hexagonal In2SrAs2 (space group P63/mmc, no. 194), uniaxially strained by -2.4% along [11-20] by MACE-MPA-0 (machine-learned potential) (remark: without LO-TO splitting) -> highest phonon wavenumber at q = 0 (without LO–TO splitting) 188 cm^-1
monoclinic ordered TlGaS1.5Se0.5 (space group Pm, no. 6) by PET-MAD-S 1.6 (machine-learned potential) (remark: without LO-TO splitting) -> highest phonon wavenumber at q = 0 (without LO–TO splitting) 339 cm^-1